Simulation summary

zinc-blende GaAs (space group F-43m), Si on As's site next to Zn on Ga's site, charge -1, spin 1/2, about C3v symmetry, nucleus: As with 4 Ga at 2.45 to 2.48 Å, 3.95 Å from the atom with the most spin, mean of 3 alike
functional: HSE06
remark: rough, as it's sensitive to the k-mesh
quadrupole coupling eQVzz/h of ⁷⁵As: -6.87 MHz
field-gradient asymmetry η: 0.88